Simulation summary

orthorhombic Ca3Pt2Au(100) slab (Cmmm), slab thickness = 9.8 Å by r²SCAN → workfunction 2.74 eV
hexagonal Ga3Bi(10-10) slab (P63/mmc), slab thickness = 17.1 Å by PBEsol+D3(BJ) → workfunction 4.04 eV
CeRuAsO (P4/nmm), (100) surface, 4.1 Å film by r²SCAN+SOC (remark: doubtful) → workfunction 4.20 eV
Ru2Co2CuAl5 (P4/mmm), (110) surface, 8.4 Å film by r²SCAN+rVV10 → workfunction 4.92 eV